Computed values

r²SCAN run on CoZr6As2 (P-62m) finished: rms displacement along one axis at 0 K (Zr) = 0.036 Å, rms displacement along one axis at 0 K (Co) = 0.044 Å, rms displacement along one axis at 0 K (As) = 0.038 Å
r²SCAN run on SnCdK2 (Cmcm) finished: rms displacement along one axis at 0 K (K) = 0.074 Å, rms displacement along one axis at 0 K (Cd) = 0.052 Å, rms displacement along one axis at 0 K (Sn) = 0.048 Å
r²SCAN run on GdK2F5 (Pnma) finished: rms displacement along one axis at 0 K (K) = 0.060 Å, rms displacement along one axis at 0 K (Gd) = 0.035 Å, rms displacement along one axis at 0 K (F) = 0.068 Å
r²SCAN run on PdCuP2O7 (C2/c) finished: rms displacement along one axis at 0 K (Cu) = 0.043 Å, rms displacement along one axis at 0 K (Pd) = 0.035 Å, rms displacement along one axis at 0 K (P) = 0.041 Å, rms displacement along one axis at 0 K (O) = 0.058 Å
r2SCAN+rVV10 run on CrNbSe4S (P21/m) finished: rms displacement along one axis at 0 K (Cr) = 0.044 Å, rms displacement along one axis at 0 K (Nb) = 0.035 Å, rms displacement along one axis at 0 K (Se) = 0.042 Å, rms displacement along one axis at 0 K (S) = 0.046 Å
r²SCAN run on Ba7GaB6O18 (R-3) finished: rms displacement along one axis at 0 K (Ba) = 0.040 Å, rms displacement along one axis at 0 K (Ga) = 0.040 Å, rms displacement along one axis at 0 K (B) = 0.055 Å, rms displacement along one axis at 0 K (O) = 0.063 Å
r2SCAN+rVV10 run on In5La3S12 (Ia-3d) finished: rms displacement along one axis at 0 K (La) = 0.039 Å, rms displacement along one axis at 0 K (In) = 0.041 Å, rms displacement along one axis at 0 K (S) = 0.053 Å
r2SCAN+rVV10 run on SrBaTe4 (P4/nbm) finished: rms displacement along one axis at 0 K (Ba) = 0.042 Å, rms displacement along one axis at 0 K (Sr) = 0.047 Å, rms displacement along one axis at 0 K (Te) = 0.043 Å
r2SCAN+rVV10 run on MnSr3As3 (Pnma) finished: rms displacement along one axis at 0 K (Sr) = 0.045 Å, rms displacement along one axis at 0 K (Mn) = 0.047 Å, rms displacement along one axis at 0 K (As) = 0.045 Å
r²SCAN run on Ga3Pd7 (C2/m) finished: rms displacement along one axis at 0 K (Pd) = 0.038 Å, rms displacement along one axis at 0 K (Ga) = 0.044 Å
r2SCAN+U+rVV10 run on CrLiRb2I6 (C2/m) finished: rms displacement along one axis at 0 K (Rb) = 0.067 Å, rms displacement along one axis at 0 K (Li) = 0.111 Å, rms displacement along one axis at 0 K (Cr) = 0.048 Å, rms displacement along one axis at 0 K (I) = 0.050 Å
r2SCAN+U run on silver jarosite (AgFe3S2O14H6) finished: rms displacement along one axis at 0 K (Ag) = 0.058 Å, rms displacement along one axis at 0 K (Fe) = 0.042 Å, rms displacement along one axis at 0 K (H) = 0.135 Å, rms displacement along one axis at 0 K (S) = 0.042 Å, rms displacement along one axis at 0 K (O) = 0.062 Å